DFT results

With r²SCAN+U shifted to the HSE06 gap, we obtain for MnMoO4 (Cmcm) a direct absorption onset at α = 1 μm⁻¹ of 3.94 eV, a calculated absorption edge offset above Eg of 0.11 eV, a direct absorption onset at α = 10 μm⁻¹ of 4.01 eV, a direct contribution to the absorption coefficient at 589 nm of 0.00 per μm and an ideal solar cell efficiency for a 0.5 μm thick absorber with direct absorption only of 0.1 %.

With r²SCAN, we obtain for Ge3La4Rh (Pmm2, orthorhombic) a mass per unit volume of 6.95 g/cc.

With r²SCAN, we obtain for CeCd3P3 (P63/mmc) a shortest Cd–P distance of 2.48 Å and a shortest Ce–P distance of 2.98 Å.

Calculations on Fe2O9Sr3Zr (P-3m1, trigonal) with r²SCAN+U yield a volume-normalized absorption cross section of a small nanosphere in water (400–700 nm) of 11 μm²/μm³ and a volume-normalized absorption cross section of a small nanosphere in water (700–1350 nm) of 13 μm²/μm³.